Simulation summary

Within transition-state theory on rev-vdW-DF2//r²SCAN+rVV10, the ligand transfer F* + AlCl(CH3)2 → CH3* + AlFCl(CH3), which hands CH3 to a top Hf atom (originally bonded to 6 F) on (100) HfF4 (1.52 nm² cell) (remark: r2SCAN+rVV10 missed its lab check on barriers; a higher saddle may lie on the way; a lower path may exist; the barrier may be largely the molecule's release from another site; the products lie above the transition state) is found to have a lg(r/s⁻¹) per free surface site at 250 °C, starting from the gas at a pressure of 1 Torr of 0.3, a lg(r/s⁻¹) per free surface site at 350 °C, starting from the gas at a pressure of 1 Torr of 0.0, a log10 of the rate constant (s⁻¹) from the adsorbed state at 150 °C of -2.1, a log10 of the rate constant (s⁻¹) from the adsorbed state at 250 °C of 0.6 and a log10 of the rate constant (s⁻¹) from the adsorbed state at 350 °C of 2.4.